Simulation summary

crystal, symmetry, system, theory, remark, result
gaseous Fe(C6H6)(C4H6)⁻, -, anion of: (benzene)(butadiene)iron, ωB97M-V//ωB97X-D3(BJ), the ion is at best metastable, spin multiplicity of the ground state 2
amorphous Ga-Zn-O with Ga:Zn = 5:1, -, "Ga atom (bonded to 4 O; 3.14 Å from the defect) at an O vacancy with one H 2.2 Å away (charge -1; as H on metal; the missing O was bonded to 2 Ga and 1 Zn; the metals nearest to the vacant site are Ga at 1.6 Å, Ga at 1.7 Å, Zn at 2.4 Å, Ga at 3.0 Å and Ga at 3.1 Å)", r2SCAN meta-GGA, "not checked against measurements; a learned potential made the glass; metals trap two of the electrons; without the cell's charged background, about 0.2 eV higher per unit of positive charge; with the core hole its sign may differ", "initial-state Ga 1s core-level binding energy shift relative to the Ga average in the defect-free film -0.10 eV; Ga 1s binding energy shift in the initial-state approximation, relative to the same atom without the defect 0.00 eV"
zinc-blende Si0.5Ge0.5, #216, "vacancy–phosphorus defect pair (V_Ge–P_Ge), ordered-alloy cell, N↑ − N↓ equivalent to 1 μB with defect charge 0 and 0 μB with defect charge -1", HISS + one-dimensional multiphonon theory with HSE06 coupling, "the same atoms are lower as another defect; it has rearranged away from the named sites; a lower electronic state was found; the carrier changes its orbital on the way; one vibration describes it poorly; such values missed their lab check badly, and real capture can be far faster", "direct NMP electron capture cross section, 300 K, charge state 0 7.7e-23 cm²"
"Si(110), with one H on each top Si atom", -, "surface Si atom (bonded to Si, and to 3 F of the adsorbate; 2.3 Å above the adsorbate-free surface's top heavy atom) beside reacted ClF3 (split into Cl (on Si) and 3 × F (on Si)), coverage 0.80 per nm²", HSE06 ΔSCF on r2SCAN+rVV10 geometries, other products may be lower, "Si 2p3/2 core ionization energy (relative to the vacuum level of the surface with no adsorbate, calibrated using one experimental peak) 107.57 eV; silicon 2p3/2 core-electron binding energy shift (ΔCEBE) from the same level in the substrate 3.62 eV"
bare (110) surface of rutile SnO2, -, "etch step NF3(g) → 2 F (each on 1 Sn) + NF (on 1 O) (NF3 breaking its N-F bond), computational cell spanning 1.29 nm² in the surface plane", HSE06-D3(BJ)//r2SCAN+rVV10, not checked against measurements; sensitive to the slab's thickness, ΔE‡ relative to the adsorbed reactants 0.31 eV; ΔE‡ measured from the separated reactants 0.03 eV; activation energy of the reverse reaction 3.53 eV; overall energy barrier (largest rise from any state to a later one) 0.31 eV
Ta(110) with 3.3 F/nm² on the terrace, -, "etch step *TaF3 + *F → TaF4(g) (the Ta is an adatom, and takes F from the terrace), simulation cell with a 1.23 nm² cross-section parallel to the surface", r2SCAN+rVV10, not checked against measurements; a lower path may exist; the open-shell product is less sure, "maximum energy climb along the path through desorption, from any state to a later one 3.93 eV"
monoclinic ZrO2, -, "zirconium-site silver, charge -2, spin 1/2, about C1 symmetry, nucleus: O with 3 Zr at 2.15 to 2.23 Å and 1 Ag at 2.21 Å, 2.21 Å from the atom with the most spin", HSE06 hybrid DFT, -, l = 1 component of the spin population in the atom's PAW sphere 0.104 electrons
gaseous Rh(MeCp)(C2H4), -, name: (ethylene)(methylcyclopentadienyl)rhodium, G0W0@ωB97X-D3(BJ)//ωB97X-D3(BJ), not checked against measurements, "negative of the energy of occupied level 1 relative to vacuum, counted from the highest, degenerate levels grouped 6.8 eV; negative of the energy of occupied level 2 relative to vacuum, counted from the highest, degenerate levels grouped 7.7 eV; negative of the energy of occupied level 3 relative to vacuum, counted from the highest, degenerate levels grouped 8.3 eV; negative of the energy of occupied level 4 relative to vacuum, counted from the highest, degenerate levels grouped 8.5 eV; negative of the energy of occupied level 5 relative to vacuum, counted from the highest, degenerate levels grouped 9.2 eV; negative of the energy of occupied level 6 relative to vacuum, counted from the highest, degenerate levels grouped 10.1 eV"